Q: What does r2SCAN give for Au on Al's site in GaAl3P4 (space group P-43m) (an ordered alloy)?
A: The Bader charge on Au for defect charge state q = +1 is -0.10 e, the Bader charge on Au for defect charge state q = -1 is -0.18 e and the Bader charge on Au for defect charge state q = -2 is -0.26 e.

Q: What does r2SCAN give for interstitial gold (Au_{i}) in beta-carborundum (remark: the guest may have taken a host atom's site)?
A: The Bader charge on Au for defect charge state q = +2 is -0.06 e.

Task: estimate the r2SCAN+rVV10 result for interstitial gold (Au_{i}) in GeAsSe (space group Pnna, orthorhombic).
Answer: Bader charge on Au for defect charge state q = +1 -0.08 e and Bader charge on Au for defect charge state q = -1 0.01 e

Task: estimate the r2SCAN result for a gold dopant on a magnesium site (Au_{Mg}) in ZnMgO2 (space group Pmc21, orthorhombic) (atomically ordered alloy).
Answer: Bader charge on Au for defect charge state q = +2 1.11 e, Bader charge on Au for defect charge state q = 0 0.61 e and Bader charge on Au for defect charge state q = -1 0.25 e

Q: What does r2SCAN give for a gold dopant on an aluminum site (Au_{Al}) in Al3YN4 (space group Cm, monoclinic) (ordered alloy, Wyckoff position 2a, coordinated by 4 N at an average distance of 1.96 Å)?
A: The Bader charge on Au for defect charge state q = +4 is 0.49 e, the Bader charge on Au for defect charge state q = +3 is 0.21 e, the Bader charge on Au for defect charge state q = -1 is 0.14 e and the Bader charge on Au for defect charge state q = -2 is -0.04 e.